First-principles data

We ran r2SCAN+rVV10 on a free-standing (-111) film of 6 cation layers cut from monoclinic (P21/c) ZrO2 (bare, doped with 1 Ge for Zr per 44 Å² cell, dopants in the outermost cation layer) (remark: this method missed its lab check) and found that its segregation energy from the film's middle (negative if favorable) is -0.689 eV per Ge.